DFT results

GGA-PBEsol run on tetragonal (P42/nmc) ZrO2 with Ti on 12.5% of the cation sites, clamped to the polar phase's (111) plane at 0% biaxial strain, in its own lowest orientation, one quasi-random Zr28Ti4O64 cell (remark: the same calculation in r2SCAN+rVV10 missed its lab check) finished: ΔE relative to the polar Pca2_1 film = 10.7 meV per formula unit